{"compound": "Al3AuPt2Zr3", "space_group": "P-62m, no. 189", "method": "r²SCAN", "states at the Fermi level per eV per atom of its element (Zr 4d)": 0.73, "states at the Fermi level per eV per atom of its element (Pt 5d)": 0.20, "states at the Fermi level per eV per atom of its element (Au 5d)": 0.071, "states at the Fermi level per eV per atom of its element (Al 3p)": 0.22}
{"compound": "Ni5PdTe8", "space_group": "F-43m", "method": "r²SCAN", "states at the Fermi level per eV per atom of its element (Ni 3d)": 0.60, "states at the Fermi level per eV per atom of its element (Pd 4d)": 0.25, "states at the Fermi level per eV per atom of its element (Te 5s)": 0.041, "states at the Fermi level per eV per atom of its element (Te 5p)": 0.43}
{"compound": "ZnPd5As", "space_group": "P4/mmm, no. 123", "method": "r²SCAN", "states at the Fermi level per eV per atom of its element (Pd 4d)": 0.21, "states at the Fermi level per eV per atom of its element (Zn 3d)": 0.013, "states at the Fermi level per eV per atom of its element (As 4s)": 0.044, "states at the Fermi level per eV per atom of its element (As 4p)": 0.40}
{"compound": "Sc4Co2CuZn", "space_group": "R-3m", "method": "r²SCAN", "states at the Fermi level per eV per atom of its element (Sc 3d)": 0.69, "states at the Fermi level per eV per atom of its element (Co 3d)": 0.31, "states at the Fermi level per eV per atom of its element (Cu 3d)": 0.19, "states at the Fermi level per eV per atom of its element (Zn 3d)": 0.016}
{"compound": "Cu4Yb2As3", "space_group": "P-62m, no. 189", "method": "r²SCAN", "states at the Fermi level per eV per atom of its element (Yb 5d)": 0.16, "states at the Fermi level per eV per atom of its element (Yb 4f)": 1.19, "states at the Fermi level per eV per atom of its element (Cu 3d)": 0.094, "states at the Fermi level per eV per atom of its element (As 4s)": 0.015, "states at the Fermi level per eV per atom of its element (As 4p)": 0.26}
{"compound": "Al5Pd2Sr", "space_group": "Immm, no. 71", "method": "r²SCAN", "states at the Fermi level per eV per atom of its element (Sr 4d)": 0.30, "states at the Fermi level per eV per atom of its element (Pd 4d)": 0.14, "states at the Fermi level per eV per atom of its element (Al 3p)": 0.27}
{"compound": "Ru6Ta5Zr", "space_group": "P2/m, no. 10", "method": "r²SCAN", "states at the Fermi level per eV per atom of its element (Zr 4d)": 0.24, "states at the Fermi level per eV per atom of its element (Ta 5d)": 0.72, "states at the Fermi level per eV per atom of its element (Ru 4d)": 0.45}
{"compound": "Au6LaSr2", "space_group": "P6/mmm, no. 191", "method": "r²SCAN", "states at the Fermi level per eV per atom of its element (Sr 4d)": 0.44, "states at the Fermi level per eV per atom of its element (La 5d)": 1.14, "states at the Fermi level per eV per atom of its element (La 4f)": 0.16, "states at the Fermi level per eV per atom of its element (Au 5d)": 0.049}
{"compound": "Zn3Fe", "space_group": "P63/mmc, no. 194", "method": "r²SCAN", "states at the Fermi level per eV per atom of its element (Fe 3d)": 0.80, "states at the Fermi level per eV per atom of its element (Zn 3d)": 0.008}
{"compound": "RhCu5Zn2", "space_group": "Pbam", "method": "r²SCAN", "states at the Fermi level per eV per atom of its element (Rh 4d)": 0.49, "states at the Fermi level per eV per atom of its element (Cu 3d)": 0.096, "states at the Fermi level per eV per atom of its element (Zn 3d)": 0.008}
{"compound": "Ga5CuMo2", "space_group": "P-4m2, no. 115", "method": "r²SCAN", "states at the Fermi level per eV per atom of its element (Mo 4d)": 0.41, "states at the Fermi level per eV per atom of its element (Cu 3d)": 0.039, "states at the Fermi level per eV per atom of its element (Ga 4s)": 0.001, "states at the Fermi level per eV per atom of its element (Ga 4p)": 0.016}
{"compound": "Sc2PdGa", "space_group": "P4/mmm", "method": "r²SCAN", "states at the Fermi level per eV per atom of its element (Sc 3d)": 0.55, "states at the Fermi level per eV per atom of its element (Pd 4d)": 0.19, "states at the Fermi level per eV per atom of its element (Ga 4s)": 0.035, "states at the Fermi level per eV per atom of its element (Ga 4p)": 0.28}
{"compound": "SnY6Se4", "space_group": "Cmcm, no. 63", "method": "r2SCAN+rVV10", "states at the Fermi level per eV per atom of its element (Y 4d)": 0.89, "states at the Fermi level per eV per atom of its element (Sn 5s)": 0.012, "states at the Fermi level per eV per atom of its element (Sn 5p)": 0.11, "states at the Fermi level per eV per atom of its element (Se 4p)": 0.074}
{"compound": "MgAu3Zn4", "space_group": "Immm", "method": "r²SCAN", "states at the Fermi level per eV per atom of its element (Au 5d)": 0.049, "states at the Fermi level per eV per atom of its element (Zn 3d)": 0.005}
{"compound": "Zr2Fe5B4", "space_group": "Fmmm", "method": "r²SCAN", "states at the Fermi level per eV per atom of its element (Zr 4d)": 0.60, "states at the Fermi level per eV per atom of its element (Fe 3d)": 0.61, "states at the Fermi level per eV per atom of its element (B 2p)": 0.086}
{"compound": "ScNb5C6", "space_group": "C2/m", "method": "r²SCAN", "states at the Fermi level per eV per atom of its element (Sc 3d)": 0.15, "states at the Fermi level per eV per atom of its element (Nb 4d)": 0.44, "states at the Fermi level per eV per atom of its element (C 2p)": 0.16}
{"compound": "CaIr2Ga5", "space_group": "Immm", "method": "r²SCAN", "states at the Fermi level per eV per atom of its element (Ca 3d)": 0.19, "states at the Fermi level per eV per atom of its element (Ir 5d)": 0.45, "states at the Fermi level per eV per atom of its element (Ga 4s)": 0.037, "states at the Fermi level per eV per atom of its element (Ga 4p)": 0.27}
{"compound": "GaZnPdRu", "space_group": "Pmmm, no. 47", "method": "r²SCAN", "states at the Fermi level per eV per atom of its element (Ru 4d)": 0.90, "states at the Fermi level per eV per atom of its element (Pd 4d)": 0.13, "states at the Fermi level per eV per atom of its element (Zn 3d)": 0.025, "states at the Fermi level per eV per atom of its element (Ga 4s)": 0.015, "states at the Fermi level per eV per atom of its element (Ga 4p)": 0.13}
{"compound": "SnRh6Cr5", "space_group": "Immm, no. 71", "method": "r²SCAN", "states at the Fermi level per eV per atom of its element (Cr 3d)": 0.79, "states at the Fermi level per eV per atom of its element (Rh 4d)": 0.63, "states at the Fermi level per eV per atom of its element (Sn 5s)": 0.066, "states at the Fermi level per eV per atom of its element (Sn 5p)": 0.30}
{"compound": "Ga8Ni6Si", "space_group": "R-3, no. 148", "method": "r²SCAN", "states at the Fermi level per eV per atom of its element (Ni 3d)": 0.28, "states at the Fermi level per eV per atom of its element (Ga 4s)": 0.027, "states at the Fermi level per eV per atom of its element (Ga 4p)": 0.14, "states at the Fermi level per eV per atom of its element (Si 3p)": 0.20}
{"compound": "RuW3", "space_group": "Pm-3n, no. 223", "method": "r²SCAN", "states at the Fermi level per eV per atom of its element (W 5d)": 0.86, "states at the Fermi level per eV per atom of its element (Ru 4d)": 1.19}
{"compound": "Mn2NiO6", "space_group": "P-31m, no. 162", "method": "r2SCAN+U", "states at the Fermi level per eV per atom of its element (Ni 3d)": 0.12, "states at the Fermi level per eV per atom of its element (Mn 3d)": 0.13, "states at the Fermi level per eV per atom of its element (O 2p)": 0.32}
{"compound": "CrV2Ti", "space_group": "P4/mmm, no. 123", "method": "r²SCAN", "states at the Fermi level per eV per atom of its element (Ti 3d)": 1.16, "states at the Fermi level per eV per atom of its element (V 3d)": 1.16, "states at the Fermi level per eV per atom of its element (Cr 3d)": 0.59}
{"compound": "Sc2AsP", "space_group": "P4/mmm, no. 123", "method": "r²SCAN", "states at the Fermi level per eV per atom of its element (Sc 3d)": 0.13, "states at the Fermi level per eV per atom of its element (As 4s)": 0.00, "states at the Fermi level per eV per atom of its element (As 4p)": 0.081, "states at the Fermi level per eV per atom of its element (P 3p)": 0.081}